First-principles data

compound  space group  theory  formation energy [eV/atom]  measured
tetragonal CaMg30TiO32  #123  r²SCAN+U  -3.01  -
zinc-blende GeSi  -  r²SCAN+rVV10  0.01  -
cubic Zr63Ru  #229  r²SCAN  0.08  -
Ta5Nb5W2  C2/m  r²SCAN  -0.03  -
monoclinic Ag2HgSiTeS3  #8  HSE06+D3  -0.33  -
monoclinic PdV2O6  #15  r²SCAN+U+rVV10  -1.87  -
monoclinic Ta3V7Si6  #8  r²SCAN  -0.61  -
cubic Mg2Ni6B  #225  r²SCAN+rVV10  -0.22  -
trigonal Mg7In8SnSe16S4  #156  HSE06+D3  -0.95  -
monoclinic ScMo2O6  #14  r²SCAN  -2.58  -
tetragonal CrCuAl  #129  r²SCAN  -0.14  -
hexagonal Cu3Si  #194  r²SCAN  -0.05  Cu3Si (phase not stated): formation enthalpy -13.6 kJ/mol